{"compound": "MgMn2S4", "space_group": "I41/amd", "method": "r2SCAN meta-GGA", "formation enthalpy [eV atom⁻¹]": -1.09}